First-principles data

Task: estimate the r2SCAN result for an In atom (bonded to 6 O; 3.91 Å from the defect) at interstitial H (charge +1; as a hydroxyl; nearest metals Zn at 2.4 Å, Zn at 2.5 Å, Zn at 2.6 Å, In at 2.7 Å and Zn at 2.9 Å) in amorphous form of InGaZnO4 (remark: such values missed their lab check, which had only other elements; a learned potential made the glass; includes a lasting rearrangement of the glass).
Answer: C_Q(¹¹⁵In) -170 MHz and η_Q 0.58